Simulation summary

[r2SCAN] Ni3Sn-type lanthanum trialuminide in No. 194: charge-current spin polarization Pj (majority spin positive) = 0.00 %, minimum plasma frequency over all directions = 2.65 eV, maximum plasma frequency over all directions = 4.79 eV, product of bulk resistivity and electron mean free path = 24.3 10⁻¹⁶ Ω m², (ρλ)_min (best transport axis) = 13.0 10⁻¹⁶ Ω m², ρλ figure of merit along the least favorable axis = 42.5 10⁻¹⁶ Ω m²
[r2SCAN] Ni4MnZr in No. 216: charge-current spin polarization Pj (majority spin positive) = -2 %, minimum plasma frequency over all directions = 3.25 eV, maximum plasma frequency over all directions = 3.25 eV, product of bulk resistivity and electron mean free path = 15.5 10⁻¹⁶ Ω m², (ρλ)_min (best transport axis) = 15.5 10⁻¹⁶ Ω m², ρλ figure of merit along the least favorable axis = 15.5 10⁻¹⁶ Ω m²
[r2SCAN] G-phase Ni16Zr6Si7: charge-current spin polarization Pj (majority spin positive) = 0.00 %, minimum plasma frequency over all directions = 1.93 eV, maximum plasma frequency over all directions = 1.93 eV, product of bulk resistivity and electron mean free path = 26.7 10⁻¹⁶ Ω m², (ρλ)_min (best transport axis) = 26.7 10⁻¹⁶ Ω m², ρλ figure of merit along the least favorable axis = 26.7 10⁻¹⁶ Ω m²
[r2SCAN] Ru2Si in No. 62: charge-current spin polarization Pj (majority spin positive) = 0.00 %, minimum plasma frequency over all directions = 2.94 eV, maximum plasma frequency over all directions = 4.45 eV, product of bulk resistivity and electron mean free path = 12.5 10⁻¹⁶ Ω m², (ρλ)_min (best transport axis) = 9.1 10⁻¹⁶ Ω m², ρλ figure of merit along the least favorable axis = 16.0 10⁻¹⁶ Ω m²
[r2SCAN] Al18Mo2Mg3 in No. 227: charge-current spin polarization Pj (majority spin positive) = 0.00 %, minimum plasma frequency over all directions = 1.85 eV, maximum plasma frequency over all directions = 1.85 eV, product of bulk resistivity and electron mean free path = 43.6 10⁻¹⁶ Ω m², (ρλ)_min (best transport axis) = 43.6 10⁻¹⁶ Ω m², ρλ figure of merit along the least favorable axis = 43.6 10⁻¹⁶ Ω m²
[r2SCAN] Al3Ca in No. 221: charge-current spin polarization Pj (majority spin positive) = 0.00 %, minimum plasma frequency over all directions = 6.18 eV, maximum plasma frequency over all directions = 6.18 eV, product of bulk resistivity and electron mean free path = 13.3 10⁻¹⁶ Ω m², (ρλ)_min (best transport axis) = 13.3 10⁻¹⁶ Ω m², ρλ figure of merit along the least favorable axis = 13.3 10⁻¹⁶ Ω m²
[r2SCAN] ScFeCo in Imma: charge-current spin polarization Pj (majority spin positive) = 27 %, minimum plasma frequency over all directions = 3.68 eV, maximum plasma frequency over all directions = 4.20 eV, product of bulk resistivity and electron mean free path = 15.0 10⁻¹⁶ Ω m², (ρλ)_min (best transport axis) = 12.2 10⁻¹⁶ Ω m², ρλ figure of merit along the least favorable axis = 17.8 10⁻¹⁶ Ω m²
[r2SCAN] Ir2ReTa in No. 25: charge-current spin polarization Pj (majority spin positive) = 0.00 %, minimum plasma frequency over all directions = 4.32 eV, maximum plasma frequency over all directions = 6.09 eV, product of bulk resistivity and electron mean free path = 9.8 10⁻¹⁶ Ω m², (ρλ)_min (best transport axis) = 8.1 10⁻¹⁶ Ω m², ρλ figure of merit along the least favorable axis = 14.5 10⁻¹⁶ Ω m²
[r2SCAN] Ni5Pa in No. 191: charge-current spin polarization Pj (majority spin positive) = -17 %, minimum plasma frequency over all directions = 2.91 eV, maximum plasma frequency over all directions = 3.71 eV, product of bulk resistivity and electron mean free path = 11.8 10⁻¹⁶ Ω m², (ρλ)_min (best transport axis) = 9.0 10⁻¹⁶ Ω m², ρλ figure of merit along the least favorable axis = 13.9 10⁻¹⁶ Ω m²
[r2SCAN] Al3CuWTa in No. 186: charge-current spin polarization Pj (majority spin positive) = 0.00 %, minimum plasma frequency over all directions = 3.20 eV, maximum plasma frequency over all directions = 3.27 eV, product of bulk resistivity and electron mean free path = 23.3 10⁻¹⁶ Ω m², (ρλ)_min (best transport axis) = 22.4 10⁻¹⁶ Ω m², ρλ figure of merit along the least favorable axis = 25.5 10⁻¹⁶ Ω m²
[r2SCAN] Mn3Co4Si in I4/mmm: charge-current spin polarization Pj (majority spin positive) = 100 %, minimum plasma frequency over all directions = 2.78 eV, maximum plasma frequency over all directions = 2.94 eV, product of bulk resistivity and electron mean free path = 17.9 10⁻¹⁶ Ω m², (ρλ)_min (best transport axis) = 16.8 10⁻¹⁶ Ω m², ρλ figure of merit along the least favorable axis = 20.6 10⁻¹⁶ Ω m²
[r2SCAN] Ni2NbTa3 in No. 227: charge-current spin polarization Pj (majority spin positive) = 0.00 %, minimum plasma frequency over all directions = 2.25 eV, maximum plasma frequency over all directions = 2.25 eV, product of bulk resistivity and electron mean free path = 16.2 10⁻¹⁶ Ω m², (ρλ)_min (best transport axis) = 16.2 10⁻¹⁶ Ω m², ρλ figure of merit along the least favorable axis = 16.2 10⁻¹⁶ Ω m²
[r2SCAN] Al3FeNb2 in No. 166: charge-current spin polarization Pj (majority spin positive) = -1 %, minimum plasma frequency over all directions = 3.43 eV, maximum plasma frequency over all directions = 3.52 eV, product of bulk resistivity and electron mean free path = 17.1 10⁻¹⁶ Ω m², (ρλ)_min (best transport axis) = 16.9 10⁻¹⁶ Ω m², ρλ figure of merit along the least favorable axis = 17.5 10⁻¹⁶ Ω m²
[r2SCAN] Ni6TiZr in No. 194: charge-current spin polarization Pj (majority spin positive) = 0.00 %, minimum plasma frequency over all directions = 2.43 eV, maximum plasma frequency over all directions = 2.47 eV, product of bulk resistivity and electron mean free path = 37.3 10⁻¹⁶ Ω m², (ρλ)_min (best transport axis) = 29.8 10⁻¹⁶ Ω m², ρλ figure of merit along the least favorable axis = 42.6 10⁻¹⁶ Ω m²
[r2SCAN] Heusler AlTaCo2: charge-current spin polarization Pj (majority spin positive) = 100 %, minimum plasma frequency over all directions = 3.23 eV, maximum plasma frequency over all directions = 3.23 eV, product of bulk resistivity and electron mean free path = 24.9 10⁻¹⁶ Ω m², (ρλ)_min (best transport axis) = 24.9 10⁻¹⁶ Ω m², ρλ figure of merit along the least favorable axis = 24.9 10⁻¹⁶ Ω m²
[r2SCAN] IrRu2W in No. 123: charge-current spin polarization Pj (majority spin positive) = 0.00 %, minimum plasma frequency over all directions = 6.13 eV, maximum plasma frequency over all directions = 6.27 eV, product of bulk resistivity and electron mean free path = 7.6 10⁻¹⁶ Ω m², (ρλ)_min (best transport axis) = 7.6 10⁻¹⁶ Ω m², ρλ figure of merit along the least favorable axis = 7.8 10⁻¹⁶ Ω m²
[r2SCAN] Heusler AlCu2Sc: charge-current spin polarization Pj (majority spin positive) = 0.00 %, minimum plasma frequency over all directions = 5.24 eV, maximum plasma frequency over all directions = 5.24 eV, product of bulk resistivity and electron mean free path = 12.3 10⁻¹⁶ Ω m², (ρλ)_min (best transport axis) = 12.3 10⁻¹⁶ Ω m², ρλ figure of merit along the least favorable axis = 12.3 10⁻¹⁶ Ω m²
[r2SCAN] Al3Co5 in No. 65: charge-current spin polarization Pj (majority spin positive) = 99 %, minimum plasma frequency over all directions = 4.34 eV, maximum plasma frequency over all directions = 4.97 eV, product of bulk resistivity and electron mean free path = 16.1 10⁻¹⁶ Ω m², (ρλ)_min (best transport axis) = 14.8 10⁻¹⁶ Ω m², ρλ figure of merit along the least favorable axis = 18.3 10⁻¹⁶ Ω m²
[r2SCAN] Ni31Si12 in No. 150: charge-current spin polarization Pj (majority spin positive) = 0.00 %, minimum plasma frequency over all directions = 1.70 eV, maximum plasma frequency over all directions = 1.98 eV, product of bulk resistivity and electron mean free path = 23.8 10⁻¹⁶ Ω m², (ρλ)_min (best transport axis) = 21.6 10⁻¹⁶ Ω m², ρλ figure of merit along the least favorable axis = 29.9 10⁻¹⁶ Ω m²
[r2SCAN] CoHfSi in No. 62: charge-current spin polarization Pj (majority spin positive) = -11 %, minimum plasma frequency over all directions = 1.80 eV, maximum plasma frequency over all directions = 1.91 eV, product of bulk resistivity and electron mean free path = 32.8 10⁻¹⁶ Ω m², (ρλ)_min (best transport axis) = 30.3 10⁻¹⁶ Ω m², ρλ figure of merit along the least favorable axis = 35.2 10⁻¹⁶ Ω m²
[r2SCAN] Cu3NiW2Ti3 in No. 63: charge-current spin polarization Pj (majority spin positive) = 0.00 %, minimum plasma frequency over all directions = 1.84 eV, maximum plasma frequency over all directions = 4.11 eV, product of bulk resistivity and electron mean free path = 15.6 10⁻¹⁶ Ω m², (ρλ)_min (best transport axis) = 11.4 10⁻¹⁶ Ω m², ρλ figure of merit along the least favorable axis = 48.7 10⁻¹⁶ Ω m²
[r2SCAN] Al2CoReTa2 in No. 12: charge-current spin polarization Pj (majority spin positive) = 1 %, minimum plasma frequency over all directions = 3.60 eV, maximum plasma frequency over all directions = 3.82 eV, product of bulk resistivity and electron mean free path = 13.4 10⁻¹⁶ Ω m², (ρλ)_min (best transport axis) = 12.8 10⁻¹⁶ Ω m², ρλ figure of merit along the least favorable axis = 14.0 10⁻¹⁶ Ω m²
[r2SCAN] Al4Ac in No. 187: charge-current spin polarization Pj (majority spin positive) = 0.00 %, minimum plasma frequency over all directions = 4.86 eV, maximum plasma frequency over all directions = 4.86 eV, product of bulk resistivity and electron mean free path = 16.3 10⁻¹⁶ Ω m², (ρλ)_min (best transport axis) = 16.2 10⁻¹⁶ Ω m², ρλ figure of merit along the least favorable axis = 16.5 10⁻¹⁶ Ω m²
[r2SCAN] Al2WTi in No. 139: charge-current spin polarization Pj (majority spin positive) = 0.00 %, minimum plasma frequency over all directions = 3.97 eV, maximum plasma frequency over all directions = 5.82 eV, product of bulk resistivity and electron mean free path = 12.8 10⁻¹⁶ Ω m², (ρλ)_min (best transport axis) = 8.9 10⁻¹⁶ Ω m², ρλ figure of merit along the least favorable axis = 16.4 10⁻¹⁶ Ω m²